{"compound": "polar Pca2₁ HfO2 with cation-site fractions of 3.12% Sc and 3.12% V", "system": "σ = 0, one Hf30ScVO64 SQS supercell, coherent polarization reversal with polar/spacer layer exchange", "method": "LDA", "remark": "not checked against measurements", "energy of the switched state relative to the initial state, with the dopant sites unchanged [meV per formula unit]": -0.5, "half of the polarisation reversal 2P_s along the c-axis [μC/cm2]": 54.6}
{"compound": "polar Pca2₁ HfO2 with cation-site fractions of 6.25% Mg and 6.25% W", "system": "unstressed, one Hf28Mg2W2O64 SQS, uniform polarization inversion, polar → tetragonal → reversed polar", "method": "r²SCAN", "remark": "not checked against measurements; the tetragonal structure is distorted", "energy of the switched state relative to the initial state, with the dopant sites unchanged [meV per formula unit]": -3.0, "half of the polarisation reversal 2P_s along the c-axis [μC/cm2]": 51.0}
{"compound": "polar orthorhombic (Pca21) ZrO2 with Y on 3.12% of the cation sites and Cl on 1.56% of the anion sites", "system": "stress-free, one quasi-random Zr31YO63Cl cell, uniform polarization reversal with the polar and spacer layers swapping roles", "method": "PBEsol", "remark": "not checked against measurements", "energy of the switched state relative to the initial state, with the dopant sites unchanged [meV per formula unit]": 26.2, "half of the polarisation reversal 2P_s along the c-axis [μC/cm2]": 50.4}
{"compound": "polar orthorhombic (Pca21) ZrO2 with Sc on 12.5% of the cation sites and Mo on 6.25% of the cation sites", "system": "stress-free, one quasi-random Zr26Sc4Mo2O64 cell, uniform polarization reversal with the polar and spacer layers swapping roles", "method": "r²SCAN+rVV10", "remark": "not checked against measurements", "energy of the switched state relative to the initial state, with the dopant sites unchanged [meV per formula unit]": -0.8, "half of the polarisation reversal 2P_s along the c-axis [μC/cm2]": 48.1}